Calculated properties

Q: What does DLPNO-CCSD(T)/CBS//B3LYP-D4 plus ωB97M-V/SMD solvation give for Ge-Si bond breaking by HF(aq) plus H3O⁺(aq) in SiGe modeled as a GeH3-SiH3 cluster (3 further explicit waters, etchant at 1 mol/L, its parts already together, direct path with no adduct) (remark: this method missed its lab check)?
A: The relative Gibbs energy of the pre-reactive complex (25 °C, separated reactants as zero) is 34.3 kJ mol⁻¹, the G_rel of the TS (Ge–F formation + Ge–Si scission + 3 H transfers, 25 °C, zero at isolated reactants) is 206.1 kJ mol⁻¹ and the G_rel of the product complex (25 °C, reference: infinitely separated reactants) is 5.1 kJ mol⁻¹.

Q: What does LC-ωPBE-D3(BJ)/SMD//B3LYP-D4 give for Si–H oxidation in Si(SiH3)3–H (Si cluster model) by H2O2(aq) (1 further explicit water, etchant at 1 mol/L, multistep oxidation) (remark: this method missed its lab check)?
A: The relative Gibbs energy of the pre-reactive complex (25 °C, separated reactants as zero) is 28.4 kJ mol⁻¹, the G(TS1) − G(separated reactants) for Si–O formation at 25 °C is 152.6 kJ mol⁻¹, the Gibbs free energy of the intermediate (adduct) relative to the separated reactants at 25 °C is 149.4 kJ mol⁻¹, the Gibbs free energy change from the free reactants to the second transition state (H–O bond forms as the Si–H and O–O bonds break) at 25 °C is 177.8 kJ mol⁻¹ and the G_rel of the product complex (25 °C, reference: infinitely separated reactants) is -378.8 kJ mol⁻¹.

Task: estimate the PBE0-D3(BJ)/SMD//B3LYP-D4 result for the aqueous cleavage of the Si-O bond of Si(OH)3-OSi(NH2)3 (a cluster model of silicon oxynitride) by HF (3 further explicit waters, etchant at 1 mol/L, associative path) (remark: this method missed its lab check).
Answer: relative Gibbs energy of the pre-reactive complex (25 °C, separated reactants as zero) -21.2 kJ mol⁻¹, G(TS1) − G(separated reactants) for Si–F formation at 25 °C 22.3 kJ mol⁻¹, Gibbs free energy of the intermediate (adduct) relative to the separated reactants at 25 °C -2.2 kJ mol⁻¹, ΔG‡(TS2) with respect to the separated reactants for Si–O bond scission at 25 °C 28.4 kJ mol⁻¹ and G_rel of the product complex (25 °C, reference: infinitely separated reactants) -4.4 kJ mol⁻¹

Q: What does ωB97M-V/SMD//B3LYP-D4 give for the splitting of Si(CH3)(OH)2-NHSiH3 (model cluster for SiCN) at its Si–N bond by the OH⁻ anion together with the N(CH3)4⁺ cation in aqueous medium (3 further explicit waters, etchant at 1 mol/L, its parts already together, associative path) (remark: this method missed its lab check)?
A: The relative Gibbs energy of the pre-reactive complex (25 °C, separated reactants as zero) is -8.2 kJ mol⁻¹, the ΔG_TS1 referenced to the separate reactants (Si–O bond making and H transfer, T = 25 °C) is 47.5 kJ mol⁻¹, the Gibbs free energy of the intermediate (adduct) relative to the separated reactants at 25 °C is 19.5 kJ mol⁻¹, the relative Gibbs energy of TS2 (Si-N cleavage and H transfer, 25 °C, separated reactants = 0) is 61.6 kJ mol⁻¹ and the G_rel of the product complex (25 °C, reference: infinitely separated reactants) is -43.4 kJ mol⁻¹.

Q: What does ωB97M-V/C-PCM//B3LYP-D4 give for acid hydrolysis of the Si–C bond in the low-k organosilicate cluster model Si(OH)3-CH3 by aqueous H3O⁺ (1 further explicit water, etchant at 1 mol/L, dissociative path) (remark: this method missed its lab check; with so few waters the separated reactants lie too high, so the etchant seems too reactive)?
A: The relative Gibbs energy of the pre-reactive complex (25 °C, separated reactants as zero) is 11.6 kJ mol⁻¹, the Gibbs energy of the first transition state relative to the separated reactants (Si-C breaks and H transfer, 25 °C) is 151.0 kJ/mol, the Gibbs energy of the first intermediate relative to the separated reactants (with the bond broken and nothing in its place, 25 °C) is 114.1 kJ/mol, the ΔG(INT2) vs. separated reactants (bond broken, site left vacant, 25 °C) is 126.3 kJ mol⁻¹ and the G_rel of the product complex (25 °C, reference: infinitely separated reactants) is -43.8 kJ mol⁻¹.

Task: estimate the PBE0-D3(BJ)/SMD//B3LYP-D4 result for the aqueous cleavage of the Si-Si bond of SiF-Si across the dimer of a nine-atom cage cut from Si(100) and capped with H (a cluster model of silicon) by water (3 further explicit waters, in pure water, associative path) (remark: this method missed its lab check).
Answer: relative Gibbs energy of the pre-reactive complex (25 °C, separated reactants as zero) 20.0 kJ mol⁻¹, ΔG_TS1 referenced to the separate reactants (Si–O bond making and H transfer, T = 25 °C) 72.0 kJ mol⁻¹, ΔG for forming the first intermediate, an adduct, from the separate reactants at 25 °C 58.5 kJ mol⁻¹, ΔG_TS2 (Si-Si breaking, T = 25 °C, relative to the free reactants) 67.9 kJ mol⁻¹, relative free energy of the bond-cleaved second intermediate bearing a new group on its center (25 °C, sum of isolated reactants set to zero) 57.4 kJ mol⁻¹ and ΔG(TS3, 2 H transfers) vs. separated reactants at 25 °C 57.1 kJ mol⁻¹

Task: estimate the r²SCAN-D4/SMD//B3LYP-D4 result for the aqueous cleavage of the Ge-Ge bond of Ge(GeH3)(OH)2-GeH3 (a cluster model of germanium) by water (no further explicit waters, etchant at 1 mol/L, direct path with no adduct) (remark: this method missed its lab check).
Answer: relative Gibbs energy of the pre-reactive complex (25 °C, separated reactants as zero) 8.0 kJ mol⁻¹, ΔG_TS (relative to separated reactants, Ge-O formation, Ge-Ge cleavage, H transfer, T = 25 °C) 157.4 kJ mol⁻¹ and G_rel of the product complex (25 °C, reference: infinitely separated reactants) 2.0 kJ mol⁻¹

Task: estimate the PBE0-D3(BJ)/SMD//B3LYP-D4 result for the aqueous etch step in which water breaks the Si-H bond of SiH2(SiH3)-H (cluster model for silicon) with the aid of NH3 (3 further explicit waters, etchant at 1 mol/L, associative path) (remark: this method missed its lab check).
Answer: relative Gibbs energy of the pre-reactive complex (25 °C, separated reactants as zero) 28.6 kJ mol⁻¹, ΔG_TS1 referenced to the separate reactants (Si–O bond making and H transfer, T = 25 °C) 72.2 kJ mol⁻¹, Gibbs free energy of the intermediate (adduct) relative to the separated reactants at 25 °C 67.5 kJ mol⁻¹, Gibbs energy of the second transition state relative to the separated reactants (Si-N forms, Si-H breaks and H transfer, 25 °C) 80.2 kJ/mol and G_rel of the product complex (25 °C, reference: infinitely separated reactants) -27.4 kJ mol⁻¹

Task: estimate the LC-ωPBE-D3(BJ)/SMD//B3LYP-D4 result for hydrolysis of the Si–N bond in the silicon nitride cluster model Si(NH2)3-NH2 by water in aqueous solution (4 further explicit waters, in pure water, associative path) (remark: this method missed its lab check).
Answer: relative Gibbs energy of the pre-reactive complex (25 °C, separated reactants as zero) 8.4 kJ mol⁻¹, G(TS1) − G(separated reactants) for Si–O formation at 25 °C 73.6 kJ mol⁻¹, ΔG for forming the first intermediate, an adduct, from the separate reactants at 25 °C -11.8 kJ mol⁻¹, second-intermediate free energy referenced to the free reactants (adduct, 25 °C) -9.1 kJ mol⁻¹, ΔG‡(TS2) with respect to the separated reactants for Si–N bond scission at 25 °C -4.3 kJ mol⁻¹ and G_rel of the product complex (25 °C, reference: infinitely separated reactants) -76.6 kJ mol⁻¹

Q: What does ωB97M-V/C-PCM//B3LYP-D4 give for the Si–H bond-breaking reaction of the model silicon cluster Si(SiH3)(OH)2-H with NH2O⁻ in water (3 further explicit waters, etchant at 1 mol/L, associative path) (remark: this method missed its lab check)?
A: The relative Gibbs energy of the pre-reactive complex (25 °C, separated reactants as zero) is -34.0 kJ mol⁻¹, the ΔG_TS1 referenced to the separate reactants (Si–O bond making and H transfer, T = 25 °C) is 5.9 kJ mol⁻¹, the ΔG for forming the first intermediate, an adduct, from the separate reactants at 25 °C is -18.3 kJ mol⁻¹, the ΔG‡(TS2) with respect to the separated reactants for Si–H bond scission at 25 °C is 28.7 kJ mol⁻¹, the relative free energy of the bond-cleaved second intermediate bearing a new group on its center (25 °C, sum of isolated reactants set to zero) is -2.5 kJ mol⁻¹ and the Gibbs free energy of TS3 (H transfer) relative to the separated reactants at 25 °C is 1.6 kJ mol⁻¹.

Q: What does PBE0-D3(BJ)/SMD//B3LYP-D4 give for Si–O bond cleavage in Si(OH)3-OSi(OH)3 (a cluster model of SiO2) by H3PO4 in aqueous solution (no further explicit waters, etchant at 1 mol/L, associative path) (remark: this method missed its lab check)?
A: The relative Gibbs energy of the pre-reactive complex (25 °C, separated reactants as zero) is -11.5 kJ mol⁻¹, the ΔG_TS1 referenced to the separate reactants (Si–O bond making and H transfer, T = 25 °C) is 72.8 kJ mol⁻¹, the Gibbs free energy of the intermediate (adduct) relative to the separated reactants at 25 °C is 65.7 kJ mol⁻¹ and the G_rel of the product complex (25 °C, reference: infinitely separated reactants) is 12.4 kJ mol⁻¹.

Task: estimate the ωB97M-V/SMD//B3LYP-D4 result for Ga–Sb bond cleavage in GaCl2(H2O)-SbH2 (a cluster model of GaSb) by H3PO4 in aqueous solution (3 further explicit waters, etchant at 1 mol/L, a path on which the metal first binds the new group) (remark: this method missed its lab check; includes the metal's uptake of water; the metal may hold too few waters).
Answer: relative Gibbs energy of the pre-reactive complex (25 °C, separated reactants as zero) 9.8 kJ mol⁻¹, Gibbs energy of the first transition state relative to the separated reactants (Ga-O forms, Ga-O breaks and 2 H transfers, 25 °C) 34.0 kJ/mol, free energy of intermediate 1 (bond not yet cleaved, new ligand other than water bound to the metal) at 25 °C with respect to the separated reactants -13.4 kJ mol⁻¹, Gibbs free energy of TS2 (2 H transfers) relative to the separated reactants at 25 °C 71.0 kJ mol⁻¹, G_rel of intermediate 2 after coordination of a new non-water ligand to the metal and before bond cleavage (25 °C, reference: separated reactants) 29.7 kJ mol⁻¹ and Gibbs energy of the third transition state relative to the separated reactants (Ga-O forms and Ga-Sb breaks, 25 °C) 48.9 kJ/mol

Q: What does ωB97M-V/SMD//B3LYP-D4 give for the aqueous-phase hydrolysis of the Si-O linkage by water in the Si(OH)2F-OSi(OH)3 cluster representing SiO2 (6 further explicit waters, in pure water, associative path) (remark: this method missed its lab check)?
A: The relative Gibbs energy of the pre-reactive complex (25 °C, separated reactants as zero) is -0.6 kJ mol⁻¹, the G(TS1) − G(separated reactants) for Si–O formation at 25 °C is 25.6 kJ mol⁻¹, the ΔG for forming the first intermediate, an adduct, from the separate reactants at 25 °C is 22.4 kJ mol⁻¹, the second-intermediate free energy referenced to the free reactants (adduct, 25 °C) is 36.7 kJ mol⁻¹, the Gibbs free energy of TS3 (H transfer) relative to the separated reactants at 25 °C is 41.5 kJ mol⁻¹ and the relative free energy ΔG of the adduct INT3 at 25 °C with the separated reactants as reference is 39.7 kJ mol⁻¹.

Q: What does r²SCAN-D4/SMD//B3LYP-D4 give for the attack of OH⁻(aq) that breaks the Zr–O bond of ZrF3-OSi(OH)3 (a cluster representing zirconium silicate) (3 further explicit waters, etchant at 1 mol/L, hydrolysis) (remark: this method missed its lab check; includes the metal's uptake of water; the metal may hold too few waters; forms with a further bridge, which can be much lower, were left out)?
A: The relative Gibbs energy of the pre-reactive complex (25 °C, separated reactants as zero) is -126.2 kJ mol⁻¹, the ΔG‡ (Zr–O cleavage, 25 °C, vs. separated reactants) is -84.7 kJ mol⁻¹ and the G_rel of the product complex (25 °C, reference: infinitely separated reactants) is -106.7 kJ mol⁻¹.

Q: What does ωB97M-V/SMD//B3LYP-D4 give for the aqueous cleavage of the Si-Si bond of SiF-Si at a corner of a ten-atom cage cut from silicon and capped with H, as on a (111) face (a cluster model of silicon) by HF with H3O⁺ (3 further explicit waters, etchant at 1 mol/L, its parts already together, associative path) (remark: this method missed its lab check)?
A: The relative Gibbs energy of the pre-reactive complex (25 °C, separated reactants as zero) is 31.1 kJ mol⁻¹, the ΔG_TS1 referenced to the separate reactants (Si–F bond making and H transfer, T = 25 °C) is 78.8 kJ mol⁻¹, the Gibbs free energy of the intermediate (adduct) relative to the separated reactants at 25 °C is 75.4 kJ mol⁻¹, the Gibbs free energy of TS2 (Si–Si cleavage and H transfer) relative to the separated reactants at 25 °C is 120.7 kJ mol⁻¹ and the G_rel of the product complex (25 °C, reference: infinitely separated reactants) is -61.8 kJ mol⁻¹.

Task: estimate the LC-ωPBE-D3(BJ)/SMD//B3LYP-D4 result for water attack on Ge(GeH3)(SiH3)2–H (molecular model of SiGe) with Ge–H bond scission in the aqueous phase (3 further explicit waters, in pure water, direct path with no adduct) (remark: this method missed its lab check).
Answer: relative Gibbs energy of the pre-reactive complex (25 °C, separated reactants as zero) 19.6 kJ mol⁻¹, ΔG‡ vs. separated reactants (Ge–O formation, Ge–H cleavage, H transfer, 25 °C) 197.0 kJ mol⁻¹ and G_rel of the product complex (25 °C, reference: infinitely separated reactants) 31.5 kJ mol⁻¹

Q: What does ωB97M-V/SMD//B3LYP-D4 give for Si–N bond cleavage in water of the SiON model cluster Si(OSiH3)2(NH2)–NHSiH3 by F⁻ accompanied by NH4⁺ (3 further explicit waters, etchant at 1 mol/L, its parts already together, associative path) (remark: this method missed its lab check)?
A: The relative Gibbs energy of the pre-reactive complex (25 °C, separated reactants as zero) is 29.2 kJ mol⁻¹, the G(TS1) − G(separated reactants) for Si–F formation at 25 °C is 38.0 kJ mol⁻¹, the ΔG for forming the first intermediate, an adduct, from the separate reactants at 25 °C is 19.8 kJ mol⁻¹, the Gibbs free energy of the second transition state (H transfer) relative to the separated reactants at 25 °C is 24.2 kJ mol⁻¹, the second-intermediate free energy referenced to the free reactants (adduct, 25 °C) is 3.2 kJ mol⁻¹ and the Gibbs free energy of TS3 (Si-O bond formation) relative to the separated reactants at 25 °C is 36.6 kJ mol⁻¹.

Q: What does LC-ωPBE-D3(BJ)/SMD//B3LYP-D4 give for the aqueous cleavage of the Si-N bond of SiF2-NH in the ring SiF2NH(SiH2NH)3 (a cluster model of silicon nitride) by HF (3 further explicit waters, etchant at 1 mol/L, associative path) (remark: this method missed its lab check)?
A: The relative Gibbs energy of the pre-reactive complex (25 °C, separated reactants as zero) is 29.6 kJ mol⁻¹, the ΔG_TS1 referenced to the separate reactants (Si–F bond making and H transfer, T = 25 °C) is 35.5 kJ mol⁻¹, the ΔG for forming the first intermediate, an adduct, from the separate reactants at 25 °C is -2.2 kJ mol⁻¹, the Gibbs free energy of the second transition state (H transfer) relative to the separated reactants at 25 °C is 11.6 kJ mol⁻¹, the second-intermediate free energy referenced to the free reactants (adduct, 25 °C) is -11.9 kJ mol⁻¹ and the Gibbs free energy of TS3 (Si-O bond formation) relative to the separated reactants at 25 °C is 18.4 kJ mol⁻¹.

Task: estimate the PBE0-D3(BJ)/SMD//B3LYP-D4 result for hydrolytic cleavage of the germanium–silicon bond of the SiGe model compound GeH(OH)2-SiH3 facilitated by aqueous H3PO4 (3 further explicit waters, etchant at 1 mol/L, direct path with no adduct) (remark: this method missed its lab check).
Answer: relative Gibbs energy of the pre-reactive complex (25 °C, separated reactants as zero) 2.4 kJ mol⁻¹, ΔG_TS1 vs. isolated reactants (Ge-O forms, Ge-Si breaks, H transfer, 25 °C) 151.6 kJ mol⁻¹, ΔG of the intermediate vs. separated reactants (bond broken, new group bound to the center, 25 °C) 137.8 kJ mol⁻¹, Gibbs free energy of TS2 (2 H transfers) relative to the separated reactants at 25 °C 151.1 kJ mol⁻¹ and G_rel of the product complex (25 °C, reference: infinitely separated reactants) -6.8 kJ mol⁻¹

Q: What does r²SCAN-D4/SMD//B3LYP-D4 give for the aqueous cleavage of the Si-N bond of SiF3-NHSi(NH2)3 (a cluster model of silicon nitride) by H3PO4 (3 further explicit waters, etchant at 1 mol/L, associative path) (remark: this method missed its lab check)?
A: The relative Gibbs energy of the pre-reactive complex (25 °C, separated reactants as zero) is -13.2 kJ mol⁻¹, the G(TS1) − G(separated reactants) for Si–O formation at 25 °C is 1.2 kJ mol⁻¹, the ΔG for forming the first intermediate, an adduct, from the separate reactants at 25 °C is -43.8 kJ mol⁻¹, the Gibbs free energy of TS2 (2 H transfers) relative to the separated reactants at 25 °C is -15.2 kJ mol⁻¹, the second-intermediate free energy referenced to the free reactants (adduct, 25 °C) is -40.0 kJ mol⁻¹ and the free energy of the third transition state (Si-N bond breaking) with respect to the isolated reactants at 25 °C is -26.8 kJ mol⁻¹.

Task: estimate the r²SCAN-D4/SMD//B3LYP-D4 result for the aqueous cleavage of the Si-H bond of Si(SiH3)3-H (a cluster model of silicon) by HF2⁻ (no further explicit waters, etchant at 1 mol/L, associative path) (remark: this method missed its lab check; with so few waters the separated reactants lie too high, so the etchant seems too reactive).
Answer: relative Gibbs energy of the pre-reactive complex (25 °C, separated reactants as zero) 23.7 kJ mol⁻¹, G(TS1) − G(separated reactants) for Si–F formation at 25 °C 77.3 kJ mol⁻¹, Gibbs free energy of the intermediate (adduct) relative to the separated reactants at 25 °C 47.6 kJ mol⁻¹, free energy of the second transition state (Si–H bond breaking and hydrogen transfer) with respect to the isolated reactants at 25 °C 65.1 kJ mol⁻¹ and G_rel of the product complex (25 °C, reference: infinitely separated reactants) -41.6 kJ mol⁻¹

Q: What does LC-ωPBE-D3(BJ)/SMD//B3LYP-D4 give for H3O⁺-mediated Si–O bond hydrolysis in Si(OSiH3)(OH)2–OSiH3 (SiO2 cluster model) in aqueous solution (6 further explicit waters, etchant at 1 mol/L, associative path) (remark: this method missed its lab check; probably too high, as the hydronium must stay beside the bond)?
A: The relative Gibbs energy of the pre-reactive complex (25 °C, separated reactants as zero) is 21.8 kJ mol⁻¹, the ΔG for forming the first intermediate, an adduct, from the separate reactants at 25 °C is 70.1 kJ mol⁻¹, the Gibbs free energy of the second transition state (H transfer) relative to the separated reactants at 25 °C is 79.6 kJ mol⁻¹, the second-intermediate free energy referenced to the free reactants (adduct, 25 °C) is 79.7 kJ mol⁻¹ and the G_rel of the product complex (25 °C, reference: infinitely separated reactants) is 38.3 kJ mol⁻¹.

Task: estimate the PBE0-D3(BJ)/SMD//B3LYP-D4 result for the rupture of the Ti–N bond of TiF3-NHTi(OH)3 (a molecular model of the oxidised surface of titanium nitride) by the HF2⁻ anion in water (3 further explicit waters, etchant at 1 mol/L, a path on which the metal first binds the new group) (remark: this method missed its lab check; includes the metal's uptake of water; the metal may hold too few waters; forms with a further bridge, which can be much lower, were left out).
Answer: relative Gibbs energy of the pre-reactive complex (25 °C, separated reactants as zero) -64.7 kJ mol⁻¹, ΔG_TS1 referenced to the separate reactants (Ti–F bond making and H transfer, T = 25 °C) -27.1 kJ mol⁻¹, Gibbs free energy of the intermediate (bond intact, new non-water ligand on the metal) relative to the separated reactants at 25 °C -94.9 kJ mol⁻¹, ΔG‡(TS2) with respect to the separated reactants for Ti–N bond scission at 25 °C -49.0 kJ mol⁻¹ and G_rel of the product complex (25 °C, reference: infinitely separated reactants) -173.2 kJ mol⁻¹

Q: What does ωB97M-V/C-PCM//B3LYP-D4 give for hydrolytic cleavage of the silicon–oxygen bond of the SiO2 model compound Si(OH)3-OSi(OH)2F facilitated by aqueous H3PO4 (3 further explicit waters, etchant at 1 mol/L, associative path) (remark: this method missed its lab check)?
A: The relative Gibbs energy of the pre-reactive complex (25 °C, separated reactants as zero) is 6.1 kJ mol⁻¹, the G(TS1) − G(separated reactants) for Si–O formation at 25 °C is 53.2 kJ mol⁻¹, the Gibbs free energy of the intermediate (adduct) relative to the separated reactants at 25 °C is 53.8 kJ mol⁻¹, the ΔG‡ of TS2 (Si–O scission with 2 H transfers, 25 °C) measured from the separated reactants is 65.4 kJ mol⁻¹ and the G_rel of the product complex (25 °C, reference: infinitely separated reactants) is 26.5 kJ mol⁻¹.